{"formula": "Rh3Pt(0001) surface", "sg": "P6_3/mmc, no. 194", "case": "4.4-Å-thick slab", "xc": "r²SCAN", "vacuum work function [eV]": 5.32}
{"formula": "SrMgAuAg", "sg": "R3m", "case": "(11-20) surface, 14.0 Å film", "xc": "r2SCAN+SOC", "vacuum work function [eV]": 3.45}
{"formula": "Pb3SeTe2(100) surface", "sg": "Pmmn, no. 59", "case": "6.7-Å-thick slab", "xc": "LDA", "vacuum work function [eV]": 4.53}
{"formula": "BaSr2Ag6(10-10) surface", "sg": "P6/mmm, no. 191", "case": "21.4-Å-thick slab", "xc": "HISS", "vacuum work function [eV]": 3.21}
{"formula": "Pd5BiSe2", "case": "two-dimensional (2D) nanosheet", "xc": "optB88-vdW", "vacuum work function [eV]": 4.82}
{"formula": "TiVO4(010) surface", "sg": "Pmc2_1, no. 26", "case": "8.7-Å-thick slab", "xc": "BEEF-vdW", "vacuum work function [eV]": 5.48}
{"formula": "rock-salt USb(001) surface", "case": "18.3-Å-thick slab", "xc": "LDA", "vacuum work function [eV]": 4.24}
{"formula": "B2 ScPt(110) surface", "sg": "Pm-3m, no. 221", "case": "9.2-Å-thick slab", "xc": "r2SCAN+SOC", "vacuum work function [eV]": 3.69}
{"formula": "Cs2TcBr4I2(100) surface", "sg": "I4/mmm, no. 139", "case": "15.5-Å-thick slab", "xc": "rev-vdW-DF2", "vacuum work function [eV]": 5.47}
{"formula": "MgHfZrAg", "case": "(110) film, about 9 Å thick, with Li for the outermost Ag", "xc": "r²SCAN", "vacuum work function [eV]": 3.77}
{"formula": "ZrPd2Al5(100) surface", "sg": "I4/mmm, no. 139", "case": "10.2-Å-thick slab", "xc": "optB88-vdW", "vacuum work function [eV]": 4.35}
{"formula": "Ti2Fe(110) surface", "sg": "I4/mmm, no. 139", "case": "6.3-Å-thick slab", "xc": "PBEsol", "vacuum work function [eV]": 4.17}
{"formula": "Zr3RhNi2Ga3(10-10) surface", "sg": "P-62m, no. 189", "case": "17.9-Å-thick slab", "xc": "HSE06", "remark": "doubtful: the k-mesh, or the interpolation on it, may be too coarse", "vacuum work function [eV]": 3.97}
{"formula": "TiCu2(010) surface", "sg": "Cmcm, no. 63", "case": "9.0-Å-thick slab", "xc": "r²SCAN", "vacuum work function [eV]": 4.59}
{"formula": "FePt5Zn4", "sg": "P4/mmm", "case": "(110) surface, 6.0 Å film", "xc": "r2SCAN+rVV10", "vacuum work function [eV]": 4.91}
{"formula": "IrGe", "sg": "Pnma", "case": "(100) surface, 11.1 Å film", "xc": "HISS+SOC", "vacuum work function [eV]": 4.95}